Computed values

Q: What does r2SCAN meta-GGA give for Sc2Ni3Ge5 (Ibam)?
A: The volume is 15.4 Å³/atom.

Q: What does r2SCAN meta-GGA give for the (120) surface of Ba3ZnAl4 (Pmmn)?
A: The surface energy is 0.63 J/m2.

Task: estimate the r2SCAN meta-GGA result for Sr2Pd2Pt2P3 (I-4m2).
Answer: formation energy -1.04 eV/atom

Task: estimate the r2SCAN+rVV10 result for tetradymite (Bi14Te13S8) (R-3).
Answer: shear modulus 18 GPa and Young's modulus 44 GPa

Task: estimate the r2SCAN meta-GGA result for La3Si2 (P4/mbm).
Answer: formation energy -0.70 eV/atom

Task: estimate the HSE06 hybrid DFT result for Hg2CdSeS2 (Imm2).
Answer: calculated band gap 0.72 eV

Q: What does r2SCAN+rVV10 give for LiZrSb (P4/nmm)?
A: The shear modulus is 44 GPa and the Young's modulus is 111 GPa.

Q: What does HSE06 hybrid DFT give for SrNb2O4 (Pbcm)?
A: The static dielectric constant is 11.4.